Calculated properties

## monoclinic Zr2HgCdP3Cl3 (space group Cm, #8)
DFT (LDA) results
remark: doubtful: it includes the strain energy of another functional's geometry
ΔE_mix vs. C2/m Cd2Zr2P3Cl3 and C2/m Hg2Zr2P3Cl3: 1.394 meV/atom